Simulation summary

Calculations on rhombohedral InGa3AlSb5 (space group R3m) ((0001) in-plane biaxial strain of -1%) with PET-OMat-S (machine-learned potential) yield a lowest zone-center optical phonon frequency (negative if imaginary) of 29.13 cm-1.

With hybrid DFT (HSE06), we obtain for rhombohedral Ni3C ((0001) in-plane biaxial strain of -1.2%) a lowest zone-center optical phonon frequency (negative if imaginary) of 140.3 cm-1.

Calculations on hexagonal Mo2Cu3Ni (space group P-6m2) with DFT (PBEsol) yield a lowest zone-center optical phonon frequency (negative if imaginary) of 60.10 cm-1.

With rVV10, we obtain for triclinic GaBr2Cl (space group P1) a lowest zone-center optical phonon frequency (negative if imaginary) of 64.97 cm-1.

Calculations on orthorhombic Gd2MnCo2 (space group Immm) with DFT (r2SCAN) (remark: not the ground state) yield a lowest zone-center optical phonon frequency (negative if imaginary) of 96.29 cm-1.

With DFT (PBEsol), we obtain for tetragonal Mg3TiAg4 (space group P4/mmm) a lowest zone-center optical phonon frequency (negative if imaginary) of 52.35 cm-1, a phonon-limited basal-plane resistivity at 300 K of 21.57 μΩ cm, a ρ_ph(300 K) along c of 16.59 μΩ cm, an electron-phonon coupling parameter of 0.261 and an electronic mean free path at T = 300 K of 7.584 nm.

With MACE-MPA-0 (machine-learned potential), we obtain for rhombohedral Ag2PbSe2O8 (space group R-3m) a lowest zone-center optical phonon frequency (negative if imaginary) of -94.53 cm-1.

With hybrid DFT (HSE06), we obtain for rhombohedral SrIrZn2 (space group R3m) a lowest zone-center optical phonon frequency (negative if imaginary) of 64.27 cm-1.